Simulation summary

SiGe17C2 (Pm), far pair by PET-OMat-S (machine-learned potential) -> pair interaction energy (negative = attractive) 0.001 eV
Sc7TaAg4Zn4 (I4/mmm), close pair by HSE (remark: doubtful: it includes the strain energy of another functional's geometry) -> pair interaction energy (negative = attractive) -0.492 eV
Cs4Tl2Rh2BrCl11 (P4mm, No. 99), far pair by r²SCAN -> pair interaction energy (negative = attractive) 0.039 eV
Co5IrPd6 (P3m1, No. 156), middle pair by r2SCAN+rVV10 (remark: doubtful: it includes the strain energy of another functional's geometry) -> pair interaction energy (negative = attractive) -0.092 eV